We ran hybrid DFT (HSE06) on BaCaRuInO6 in No. 216 (remark: not the ground state) and found that its magnetization M is 0.30 μB per atom.
We ran PBEsol+SOC on Hg2CrAl3O8 in No. 166 and found that its magnetization M is 0.21 μB per atom.
We ran HISS on NaCrHfTe4 in No. 8 (ferromagnetic configuration) and found that its magnetization M is 0.43 μB per atom.
We ran hybrid DFT (HSE06) on B2 CoFe in Pm-3m (+1.6% uniaxial strain along [001]) and found that its magnetization M is 2.47 μB per atom. Experiment gives unstrained CoFe (CsCl type (B2), Pm-3m) a saturation moment per atom of 2.35 μB (atomically ordered).
When Sc2MnTeO8 in No. 65 (ferromagnetic configuration) is calculated with r²SCAN+rVV10, the magnetization M is 0.25 μB per atom.
When MoSn2S4Se2 in No. 12 ((001) in-plane biaxial strain of -2%) is calculated with rev-vdW-DF2, the magnetization M is 0.10 μB per atom.
When ordered MnGe0.5Sn0.5 in No. 123 (constrained to the Mn2GeAl lattice) is calculated with DFT (r2SCAN), the magnetization M is 1.07 μB per atom.
We ran rMS-RPBEl on Mn3O in No. 182 (remark: not the ground state) and found that its magnetization M is 2.92 μB per atom.